PbTm2Se4 (Pnma): theory against experiment

Density: measured: 7.594 g/cm³ (orthorhombic, calculated from X-ray cell) | calculated: r²SCAN+rVV10 7.66 g/cm³